a threefold-coordinated Si atom with one dangling bond and three Si neighbours, near the interface between Al2O3 and Si(001) (0.9 Å into the Si from interface 1, the upper (001) face of Si against Al2O3, total charge 0, reaction: Si• + HF → Si-F + H) was studied in RPBE (remark: one path at one site in one model; the released atom ends up bonded, not free; more than one step, with one saddle converged; not checked against measurements), where its energy of the transition state relative to the neutral dangling bond alone and HF in the gas equals 0.71 eV.
Within r2SCAN, the •Si≡N3 defect near the interface of Si3N4 on polar-face Al0.25Ga0.75N (1.0 Å into the amorphous Si3N4 from interface 2, the N face, (000-1), of Al0.25Ga0.75N against Si3N4, total charge 0, reaction: Si• + HF → Si-F + H) (remark: one path at one site in one model; the released atom ends up bonded, not free; a doubtful saddle; no saddle lies above both ends; not checked against measurements) is found to have an energy of the transition state relative to the neutral dangling bond alone and HF in the gas of -0.55 eV.
Within LC-ωPBE, a Si dangling bond with two Ge back bonds and one Si back bond near the interface between a HfO2/SiO2 stack and Si0.75Ge0.25(001) strained to the Si lattice constant (0.6 Å into the Si0.75Ge0.25 from interface 4, the lower (001) face of Si0.75Ge0.25 against SiO2, total charge 0, reaction: Si• + HF → Si-F + H) (remark: one path at one site in one model; a route with other bond changes is lower; the released atom ends up bonded, not free; not checked against measurements) is found to have an energy of the transition state relative to the neutral dangling bond alone and HF in the gas of 1.85 eV.
Within RPBE, a Si DB backed by three O atoms near the Si(110)/SiO2 interface (4.3 Å into the amorphous SiO2 from interface 2, total charge 0, reaction: Si• + HF → Si-F + H) (remark: one path at one site in one model; the released atom ends up bonded, not free; may include a change elsewhere in the stack; not checked against measurements) is found to have an energy of the transition state relative to the neutral dangling bond alone and HF in the gas of 0.64 eV and a reaction energy from separated reactants to separated products of -0.58 eV.